With PET-OMAD-S (machine-learned potential), we obtain for Al2CuAgS4 (I-42m, No. 121) a bulk modulus of 80 GPa.